Calculated properties

Al (Fm-3m), cleavage through a sheet of Pt on Al sites in the (111) plane, 3.63 Pt per nm² or 1 per 4 primitive cells of the plane, neutral cell, cut between atomic planes 2.30 Å apart | r2SCAN+rVV10 on r2SCAN geometries (remark: not checked against measurements) | rigid ΔW_sep per Pt atom (doped minus pure crystal) 0.24 eV | ideal cleavage strength (rigid separation, estimated at the opening where the r2SCAN stress peaks) 15.5 GPa | relative change in peak traction compared with the pure crystal, estimated at the r2SCAN peak opening 10.7 %